Relaxed structures from a DFT study of Sn on Zn's site at the threading screw (c-type) dislocation in ZnO (P63mc)

They can include metastable forms and reference structures, such as a clean host or a free molecule. Learned potentials proposed many of the starting structures, and made any amorphous part.

The defect in the dipole's cell (O336SnZn335, charge -2), relaxed in r2SCAN:
672
Lattice="17.7143 -19.567 2.6031 20.9673 19.567 -2.603 0 0 10.4225" pbc="T T T"
O 27.652 12.117 -1.483
O 18.04 12.116 -1.365
O 24.451 12.127 -1.284
O 16.443 14.887 -1.32
O 21.238 12.124 -1.244
Zn 14.749 10.252 -1.05
O 22.851 14.946 -1.079
O 19.631 14.952 -1.122
Zn 27.701 10.238 -0.907
Zn 26.081 7.437 -0.779
Zn 16.388 7.488 -0.847
Zn 18 10.24 -0.772
Zn 16.368 12.99 -0.815
O 21.25 17.754 -0.801
Zn 19.605 7.44 -0.661
Zn 21.229 10.242 -0.661
Zn 24.466 10.244 -0.707
Zn 26.097 13.039 -0.693
Zn 17.981 4.656 -0.58
Zn 22.848 7.442 -0.638
Zn 19.613 13.045 -0.618
Zn 22.853 13.04 -0.575
Zn 24.477 4.64 -0.545
Zn 21.222 4.656 -0.482
Zn 17.98 15.828 -0.495
Zn 21.236 15.829 -0.37
Zn 19.608 1.882 -0.242
Zn 22.847 1.876 -0.239
O 35.642 1.865 -0.217
O 5.129 4.651 -0.102
Zn 1.887 0.9 0.12
Zn 5.126 0.891 0.107
O 32.321 1.866 0.091
O 8.305 4.781 0.09
Zn 14.576 -0.886 0.176
Zn 27.568 -0.861 0.185
Zn 8.321 0.847 0.191
Zn 37.315 0.894 0.178
O 9.769 2.137 0.17
O 34.039 4.651 0.248
Zn 33.984 0.884 0.311
O 9.993 7.468 0.423
Zn 16.334 -3.663 0.513
Zn 26.034 -3.67 0.527
Zn 6.734 3.665 0.507
O 11.647 4.659 0.604
O 11.598 10.274 0.574
O 30.963 -4.631 0.718
Zn 30.784 -1.485 0.7
Zn 11.539 1.538 0.746
O 30.808 4.653 0.706
O 13.214 7.481 0.792
Zn 27.595 -6.58 0.943
Zn 13.121 -3.586 0.853
Zn 9.832 3.927 0.929
Zn 8.283 6.583 0.862
O 29.239 7.447 0.918
O 14.808 10.296 0.932
Zn 29.131 -3.903 0.968
Zn 32.485 3.603 0.961
O 8.281 -4.621 1.093
O 13.444 2.004 1.071
O 14.831 4.708 1.138
O 27.586 4.651 1.15
O 16.421 7.484 1.131
O 27.631 10.242 1.071
Zn 11.565 -6.502 1.244
O 32.753 -1.959 1.23
O 9.96 -1.72 1.207
O 29.192 1.816 1.189
Zn 11.54 6.533 1.222
O 26.013 7.451 1.197
O 18.015 10.291 1.204
O 16.396 13.128 1.16
Zn 30.856 -6.506 1.343
O 19.605 7.446 1.317
O 22.816 7.445 1.341
O 21.218 10.267 1.316
O 24.424 10.273 1.271
O 26.041 13.086 1.288
Zn 9.951 -9.327 1.386
O 5.107 -4.621 1.416
O 17.984 4.62 1.4
O 24.418 4.624 1.437
Zn 30.919 6.501 1.358
Zn 13.137 9.349 1.395
O 19.621 13.094 1.359
O 22.828 13.082 1.402
Zn 9.974 -3.694 1.509
O 21.199 4.625 1.497
Zn 29.304 9.312 1.543
O 18.012 15.905 1.481
Zn 8.352 -6.515 1.619
O 6.723 -1.814 1.587
O 26.009 1.825 1.606
Zn 29.284 3.759 1.576
Zn 14.728 12.154 1.576
O 21.227 15.885 1.607
O 16.343 1.774 1.658
O 19.573 1.812 1.739
O 22.803 1.816 1.742
Zn 13.144 3.831 1.654
Zn 27.679 6.534 1.71
Zn 14.75 6.593 1.66
Zn 16.359 9.359 1.719
Zn 32.459 -3.793 1.752
O 3.514 -1.815 1.759
O 35.741 -1.789 1.77
Zn 26.06 9.316 1.809
Zn 27.671 12.079 1.758
Zn 17.964 6.524 1.908
Zn 19.59 9.326 1.904
Zn 22.832 9.322 1.938
Zn 17.968 12.148 1.86
Zn 24.457 12.121 1.949
Zn 16.317 14.976 1.857
Zn 6.768 -3.742 2.013
Zn 16.326 3.724 1.993
Zn 26.073 3.748 2.044
Zn 21.205 6.527 2.011
Zn 24.447 6.524 1.952
Zn 21.215 12.118 1.987
O 17.906 -0.993 2.073
O 21.165 -0.978 2.061
O 24.399 -0.981 2.085
O 1.882 0.979 2.102
O 5.143 0.984 2.095
Zn 19.592 14.914 2.116
Zn 3.519 -3.739 2.19
O 14.55 -1.049 2.207
O 27.563 -1.001 2.173
Zn 11.083 -0.642 2.246
Zn 30.418 0.824 2.192
O 8.364 1.016 2.191
O 37.298 0.989 2.161
Zn 19.571 3.736 2.175
Zn 22.819 3.737 2.184
Zn 22.845 14.904 2.153
Zn 8.282 -0.925 2.275
Zn 27.577 0.934 2.282
Zn 14.621 0.96 2.28
O 33.956 1.023 2.344
O 19.563 -3.758 2.355
O 22.812 -3.759 2.373
Zn 34.036 -0.978 2.376
Zn 17.945 0.946 2.447
Zn 24.423 0.957 2.448
Zn 21.238 17.684 2.421
O 19.59 -14.918 2.454
O 21.195 -6.535 2.549
O 16.314 -3.758 2.491
O 26.061 -3.764 2.52
Zn 1.911 -0.95 2.514
Zn 5.144 -0.957 2.454
O 30.617 -1.002 2.505
Zn 37.353 -0.947 2.535
Zn 21.186 0.95 2.476
O 6.756 3.759 2.497
O 16.324 -14.922 2.555
O 17.963 -12.137 2.642
O 21.209 -12.124 2.608
O 19.583 -9.332 2.641
O 17.959 -6.536 2.606
O 24.445 -6.543 2.648
O 24.424 -12.081 2.726
O 22.815 -9.313 2.673
O 11.552 1.125 2.692
O 14.721 -12.122 2.83
O 16.35 -9.346 2.759
O 14.722 -6.579 2.813
O 13.075 -3.804 2.84
Zn 16.275 -1.809 2.841
Zn 19.539 -1.834 2.788
Zn 22.775 -1.835 2.804
Zn 3.515 1.827 2.821
O 8.351 6.573 2.838
O 26.068 -9.337 2.864
O 27.671 -6.566 2.918
O 29.267 -3.846 2.92
Zn 25.964 -1.832 2.925
Zn 6.732 1.826 2.919
O 32.449 3.8 2.947
O 9.954 3.854 2.88
Zn 17.978 -15.884 3.035
Zn 21.214 -15.89 3.007
O 13.103 -9.327 3.022
Zn 35.681 1.803 2.953
O 9.992 9.327 3.023
O 11.474 -12.12 3.135
Zn 17.961 -4.627 3.114
Zn 21.181 -4.631 3.054
Zn 24.404 -4.635 3.135
Zn 5.108 4.631 3.12
Zn 14.743 -15.901 3.215
Zn 19.598 -13.088 3.195
Zn 22.812 -13.087 3.238
Zn 19.587 -7.449 3.226
O 11.491 -6.517 3.224
Zn 29.032 -1.901 3.176
Zn 9.828 1.92 3.218
O 11.602 6.505 3.204
Zn 16.371 -13.091 3.303
Zn 17.991 -10.28 3.307
Zn 21.199 -10.267 3.269
Zn 16.388 -7.466 3.35
Zn 22.796 -7.433 3.254
O 30.928 -6.463 3.329
Zn 14.769 -4.678 3.312
O 30.847 6.497 3.338
Zn 24.396 -10.235 3.39
O 9.884 -9.318 3.365
Zn 25.999 -7.46 3.442
Zn 27.566 -4.672 3.438
Zn 13.189 -1.941 3.402
Zn 8.259 4.685 3.396
Zn 34.146 4.668 3.421
O 13.207 9.303 3.374
Zn 14.77 -10.264 3.494
O 9.77 -3.843 3.478
Zn 32.584 1.934 3.494
O 29.246 9.306 3.523
Zn 13.149 -13.075 3.552
Zn 27.643 -10.231 3.648
Zn 13.167 -7.457 3.648
O 8.252 -6.552 3.599
O 13.142 3.591 3.622
O 29.106 3.855 3.551
O 14.787 6.468 3.634
Zn 9.927 7.454 3.642
O 14.816 12.122 3.551
O 27.599 6.56 3.689
O 16.406 9.296 3.696
O 27.635 12.103 3.736
Zn 11.555 -10.268 3.801
Zn 29.245 -7.416 3.76
Zn 11.546 -4.629 3.816
O 32.478 -3.513 3.761
O 26.02 9.326 3.787
Zn 11.539 10.269 3.807
O 18.032 12.112 3.835
O 16.457 14.933 3.827
Zn 30.785 -4.602 3.945
Zn 11.479 4.646 3.858
Zn 30.898 4.602 3.906
O 17.996 6.471 3.886
O 24.417 6.481 3.933
O 19.62 9.293 3.881
O 22.829 9.304 3.916
O 24.445 12.141 3.927
Zn 9.952 -7.461 4.015
O 6.685 -3.65 4.002
O 11.347 -1.372 3.965
O 30.708 1.44 3.963
O 16.368 3.649 3.97
O 26.012 3.655 4.034
O 21.211 6.484 3.989
Zn 13.121 7.448 4.041
O 21.235 12.121 3.967
Zn 29.306 7.439 4.134
O 19.637 14.937 4.098
O 22.858 14.948 4.132
O 3.474 -3.679 4.17
O 19.583 3.679 4.152
O 22.799 3.677 4.163
Zn 14.745 10.252 4.165
Zn 9.563 -2.142 4.341
O 8.186 -0.787 4.256
O 14.609 0.839 4.278
O 27.515 0.797 4.272
Zn 12.767 1.728 4.344
Zn 14.685 4.614 4.33
Zn 27.69 10.225 4.313
Zn 8.281 -4.766 4.378
O 5.075 -0.877 4.432
O 34.075 -0.854 4.421
O 17.927 0.889 4.423
O 24.38 0.876 4.429
Zn 28.902 2.133 4.384
Zn 27.601 4.763 4.436
Zn 16.344 7.438 4.36
Zn 26.035 7.481 4.443
Zn 17.978 10.235 4.428
Zn 16.371 13.036 4.355
O 21.281 17.748 4.401
O 1.878 -0.89 4.491
O 37.339 -0.883 4.509
O 21.17 0.892 4.454
Zn 19.579 7.437 4.545
Zn 21.214 10.239 4.549
Zn 24.446 10.263 4.507
Zn 26.092 13.051 4.52
Zn 5.115 -4.658 4.643
Sn 31.992 -1.531 4.584
Zn 17.93 4.642 4.634
Zn 22.823 7.448 4.574
Zn 19.605 13.03 4.593
Zn 22.845 13.044 4.637
Zn 21.187 4.657 4.728
Zn 24.427 4.653 4.665
Zn 17.988 15.808 4.726
O 16.341 -1.881 4.829
O 19.578 -1.88 4.768
O 22.826 -1.885 4.784
O 3.538 1.876 4.802
Zn 16.232 1.856 4.789
Zn 21.241 15.826 4.835
Zn 6.694 -1.872 4.91
O 26.096 -1.878 4.909
Zn 35.69 -1.88 4.921
O 6.831 1.867 4.903
Zn 25.996 1.867 4.909
O 35.727 1.883 4.943
O 17.969 -15.813 5.015
O 21.22 -15.817 4.986
O 21.208 -4.656 5.033
Zn 3.496 -1.885 4.997
Zn 19.539 1.878 4.961
Zn 22.783 1.879 4.979
O 17.957 -4.655 5.092
O 24.471 -4.658 5.118
O 29.351 -1.961 5.119
O 5.16 4.644 5.102
O 14.718 -15.821 5.193
O 19.599 -13.039 5.172
O 22.836 -13.03 5.218
O 21.215 -10.239 5.247
O 19.59 -7.449 5.205
O 22.836 -7.436 5.232
O 10.163 1.885 5.151
O 16.35 -13.041 5.282
O 17.984 -10.263 5.285
O 16.378 -7.491 5.327
O 14.786 -4.78 5.291
Zn 17.964 -0.888 5.297
Zn 21.197 -0.899 5.292
Zn 24.439 -0.894 5.322
Zn 1.915 0.9 5.331
Zn 5.17 0.892 5.323
O 24.448 -10.227 5.366
O 26.078 -7.46 5.418
O 27.72 -4.684 5.409
O 13.324 -2.133 5.375
Zn 27.76 -0.898 5.402
Zn 14.772 -0.844 5.393
Zn 8.509 0.885 5.397
Zn 37.365 0.892 5.387
O 8.415 4.656 5.365
O 34.136 4.757 5.404
Zn 17.981 -17.734 5.452
O 13.116 -13.003 5.527
O 14.733 -10.238 5.472
Zn 34.182 0.862 5.55
O 32.677 2.083 5.481
O 13.099 -7.465 5.63
Zn 19.588 -3.679 5.589
Zn 22.823 -3.687 5.602
O 10.006 7.453 5.621
Zn 19.604 -14.941 5.686
O 29.343 -7.445 5.74
Zn 16.357 -3.663 5.703
Zn 6.754 3.663 5.737
Zn 16.376 -14.946 5.79
Zn 21.207 -12.119 5.841
O 11.494 -10.264 5.782
Zn 17.989 -6.482 5.832
Zn 21.203 -6.482 5.784
O 11.446 -4.653 5.812
Zn 26.058 -3.674 5.756
O 11.637 4.654 5.83
O 11.597 10.254 5.786
Zn 17.997 -12.139 5.875
Zn 19.598 -9.303 5.873
Zn 22.806 -9.287 5.911
Zn 24.431 -6.48 5.885
O 30.995 -4.623 5.924
O 30.804 4.632 5.906
Zn 24.399 -12.098 5.974
Zn 16.401 -9.336 5.995
O 9.878 -7.468 5.997
Zn 11.556 -1.531 5.956
Zn 30.898 1.492 6.013
O 13.202 7.453 6.016
Zn 14.787 -12.116 6.052
Zn 26.032 -9.311 6.096
Zn 14.809 -6.58 6.066
Zn 27.648 -6.509 6.14
Zn 13.262 -3.923 6.133
Zn 29.258 -3.624 6.121
Zn 9.967 3.589 6.071
Zn 8.337 6.496 6.056
O 29.233 7.464 6.117
O 14.807 10.26 6.143
Zn 32.614 3.888 6.236
Zn 13.164 -9.331 6.252
O 9.651 -1.997 6.285
O 29.01 1.963 6.334
O 14.811 4.623 6.302
O 16.407 7.446 6.336
O 27.647 10.281 6.291
O 16.461 12.998 6.333
Zn 11.559 -12.138 6.377
Zn 11.554 -6.527 6.428
O 8.263 -4.698 6.352
O 13.136 1.724 6.41
O 27.597 4.69 6.411
O 26.014 7.472 6.42
O 18.032 10.231 6.405
Zn 11.524 6.502 6.459
Zn 30.905 6.511 6.539
O 19.615 7.427 6.524
O 21.229 10.26 6.528
O 24.432 10.282 6.485
O 26.06 13.102 6.499
Zn 9.955 -9.336 6.595
Zn 30.851 -6.478 6.575
O 5.108 -4.61 6.622
O 17.987 4.62 6.616
O 24.431 4.612 6.645
O 22.825 7.441 6.553
Zn 13.136 9.324 6.605
O 19.638 13.076 6.574
O 22.844 13.085 6.615
O 32.673 -1.774 6.748
Zn 13.118 3.697 6.718
O 21.213 4.616 6.708
O 18.043 15.898 6.716
O 16.374 1.816 6.786
Zn 14.738 6.515 6.833
Zn 29.312 9.328 6.755
Zn 14.745 12.125 6.763
O 21.257 15.887 6.814
Zn 8.343 -6.585 6.869
Zn 9.952 -3.824 6.867
Zn 32.48 -3.758 6.917
O 6.755 -1.768 6.882
O 35.824 -1.83 6.91
O 19.586 1.813 6.943
O 26.06 1.767 6.885
Zn 29.282 3.809 6.912
Zn 16.359 9.322 6.919
O 3.529 -1.809 6.977
O 22.824 1.806 6.96
Zn 27.681 6.578 6.951
Zn 26.076 9.345 7.027
Zn 17.966 6.524 7.117
Zn 19.612 9.3 7.117
Zn 22.847 9.319 7.149
Zn 18.021 12.069 7.079
Zn 16.466 14.772 7.129
Zn 6.769 -3.719 7.213
Zn 16.328 3.743 7.215
Zn 26.083 3.716 7.243
Zn 21.216 6.517 7.223
Zn 24.456 6.516 7.164
Zn 21.239 12.11 7.2
Zn 24.48 12.133 7.16
O 17.948 -0.982 7.284
O 21.206 -0.98 7.274
O 24.471 -0.996 7.303
O 1.906 0.981 7.314
O 5.176 0.997 7.307
Zn 19.639 14.898 7.321
O 17.996 -17.685 7.434
Zn 3.523 -3.734 7.408
O 27.829 -1.066 7.434
O 14.73 -1.011 7.393
O 37.328 0.985 7.375
O 8.537 1.053 7.43
Zn 19.579 3.736 7.379
Zn 22.832 3.729 7.4
Zn 22.876 14.908 7.364
Zn 8.481 -0.958 7.503
Zn 12.011 0.653 7.454
Zn 14.816 0.929 7.478
Zn 27.764 0.935 7.5
O 34.099 1.006 7.547
O 19.587 -3.753 7.569
O 22.837 -3.764 7.581
Zn 17.957 0.958 7.644
Zn 21.293 17.68 7.643
O 19.612 -14.916 7.665
O 16.336 -3.757 7.693
O 26.091 -3.771 7.735
Zn 37.402 -0.953 7.741
Zn 1.928 -0.947 7.73
Zn 5.158 -0.942 7.68
Zn 34.319 -0.929 7.673
Zn 31.535 -0.576 7.663
Zn 21.198 0.95 7.686
Zn 24.447 0.942 7.675
O 6.772 3.758 7.716
O 16.356 -14.91 7.77
O 21.228 -12.129 7.82
O 17.973 -6.536 7.813
O 21.21 -6.538 7.762
O 17.982 -12.131 7.853
O 24.466 -12.127 7.948
O 19.596 -9.333 7.852
O 22.834 -9.327 7.888
O 24.455 -6.54 7.863
O 11.544 -1.114 7.9
O 14.756 -12.082 8.031
O 16.367 -9.332 7.972
O 14.743 -6.567 8.043
Zn 19.578 -1.828 8.003
Zn 22.826 -1.838 8.008
O 30.896 1.14 8.012
Zn 3.542 1.834 8.028
O 8.364 6.577 8.031
O 26.074 -9.347 8.072
O 27.688 -6.584 8.112
O 13.139 -3.848 8.085
O 29.337 -3.836 8.1
Zn 16.362 -1.824 8.115
Zn 26.093 -1.822 8.073
Zn 6.812 1.81 8.068
O 10.014 3.807 8.058
Zn 18 -15.882 8.248
Zn 21.236 -15.888 8.216
O 13.107 -9.317 8.232
Zn 35.754 1.836 8.224
O 32.495 3.845 8.194
Zn 17.986 -4.629 8.314
Zn 21.205 -4.631 8.265
Zn 5.123 4.622 8.342
Zn 14.769 -15.89 8.407
Zn 19.612 -13.086 8.407
O 11.484 -12.11 8.36
Zn 19.6 -7.449 8.437
O 11.491 -6.498 8.411
Zn 24.432 -4.628 8.357
Zn 13.266 -1.915 8.419
O 11.599 6.517 8.44
Zn 16.385 -13.079 8.511
Zn 22.828 -13.095 8.453
Zn 18.002 -10.277 8.522
Zn 21.211 -10.27 8.481
Zn 22.812 -7.443 8.464
Zn 8.319 4.677 8.534
O 30.844 6.497 8.521
Zn 24.417 -10.268 8.595
O 9.887 -9.293 8.576
Zn 16.41 -7.461 8.577
Zn 26.014 -7.464 8.641
O 30.923 -6.502 8.556
Zn 14.834 -4.679 8.598
Zn 27.627 -4.679 8.59
Zn 29.199 -1.954 8.599
Zn 9.9 1.943 8.619
Zn 32.619 1.933 8.577
O 13.206 9.317 8.585
Zn 14.784 -10.234 8.711
O 13.322 3.848 8.688
Zn 34.197 4.678 8.7
O 29.25 9.295 8.733
O 14.822 12.119 8.748
Zn 13.196 -13.001 8.778
Zn 13.167 -7.444 8.848
O 8.305 -6.459 8.844
O 9.953 -3.581 8.835
O 14.838 6.556 8.813
Zn 27.642 -10.254 8.856
O 32.669 -3.89 8.872
O 29.276 3.614 8.882
O 27.65 6.473 8.924
Zn 9.922 7.452 8.863
O 16.425 9.331 8.9
Zn 11.555 -10.249 9.015
Zn 29.242 -7.438 8.979
Zn 11.545 4.629 9.03
O 26.043 9.298 9.002
Zn 11.532 10.257 9.017
Zn 11.615 -4.64 9.066
Zn 30.856 -4.614 9.143
O 18.016 6.484 9.099
O 24.439 6.47 9.142
O 19.633 9.295 9.096
O 22.839 9.3 9.127
Zn 9.971 -7.439 9.248
O 6.724 -3.643 9.191
O 31.081 -1.486 9.226
O 11.745 1.38 9.175
O 26.049 3.647 9.22
O 16.407 3.653 9.205
Zn 30.954 4.639 9.155
O 21.23 6.483 9.201
Zn 13.137 7.459 9.232
O 3.508 -3.677 9.386
O 19.618 3.679 9.359
O 22.834 3.678 9.377
Zn 29.319 7.433 9.364
Zn 8.412 -4.607 9.543
O 8.491 -0.835 9.5
O 14.905 0.79 9.46
O 27.755 0.825 9.498
Zn 13.531 2.146 9.55
Zn 6.748 -7.431 9.567
Zn 10.34 -1.722 9.564
O 34.28 -0.816 9.635
O 18.02 0.878 9.623
Zn 29.544 1.759 9.577
Zn 27.719 4.621 9.601
Zn 14.813 4.767 9.587
Zn 32.907 -2.18 9.717
O 1.927 -0.893 9.707
O 5.169 -0.886 9.655
O 37.404 -0.881 9.717
O 21.225 0.892 9.664
O 24.462 0.886 9.65
Zn 5.166 -4.639 9.856
Zn 6.869 -1.852 10.013
O 19.541 -1.879 9.983
O 22.787 -1.888 9.987
O 3.505 1.877 10.008
Zn 26.145 1.854 10.036
O 16.252 -1.867 10.099
O 26.001 -1.899 10.052
O 6.748 1.882 10.056
Zn 16.403 1.872 10.108
O 17.981 -15.811 10.229
O 21.231 -15.811 10.195
O 21.184 -4.656 10.244
Zn 3.564 -1.878 10.201
Zn 35.812 -1.895 10.223
O 24.438 -4.663 10.336
O 17.924 -4.648 10.297
O 14.732 -15.809 10.395
O 19.595 -13.033 10.385
O 22.833 -13.04 10.43
O 19.57 -7.443 10.416
O 22.816 -7.442 10.441
O 12.917 -1.883 10.352
O 16.351 -13.029 10.491
O 17.966 -10.244 10.499
O 21.204 -10.24 10.458
O 28.994 -2.158 10.546
Zn 17.916 -0.892 10.512
Zn 21.167 -0.899 10.501
Zn 24.391 -0.893 10.522
O 24.432 -10.243 10.57
O 26.037 -7.499 10.619
O 16.333 -7.445 10.552
O 27.612 -4.791 10.567
O 14.671 -4.655 10.568
Zn 18.008 -17.732 10.667
O 14.727 -10.229 10.688
O 13.128 -13.006 10.754
O 27.698 -10.245 10.838
O 13.082 -7.454 10.827
Zn 19.565 -3.68 10.798
Zn 22.8 -3.685 10.813
Zn 19.615 -14.935 10.897
Zn 16.392 -14.932 10.996
O 11.492 -10.257 10.992
O 29.322 -7.452 10.963
Zn 21.189 -6.482 10.993
O 11.451 -4.653 11.038
Zn 17.996 -12.124 11.086
Zn 21.209 -12.12 11.052
Zn 19.592 -9.298 11.085
Zn 22.8 -9.293 11.117
Zn 17.973 -6.473 11.051
Zn 24.414 -6.487 11.089
Zn 24.406 -12.116 11.172
Zn 16.385 -9.301 11.207
O 9.887 -7.455 11.223
Zn 14.796 -12.101 11.276
Zn 26.012 -9.34 11.307
Zn 14.751 -6.494 11.261
Zn 13.159 -9.312 11.465
Zn 11.556 -12.132 11.577
O 17.962 -17.69 12.648
